We ran r2SCAN on SrCuGe in Imm2, no. 44 and found that its ρ × λ (worst axis) is 50.5 ×10⁻¹⁶ Ω m².
When SrNiPdIn5 in Imm2, no. 44 is calculated with r2SCAN, the ρ × λ (worst axis) is 25.2 ×10⁻¹⁶ Ω m².
When BaLa5Bi6 in C2/m, no. 12 is calculated with r2SCAN+rVV10, the ρ × λ (worst axis) is 42.4 ×10⁻¹⁶ Ω m².
When Ca2RhCu in P21/m, no. 11 is calculated with r2SCAN, the ρ × λ (worst axis) is 53.0 ×10⁻¹⁶ Ω m².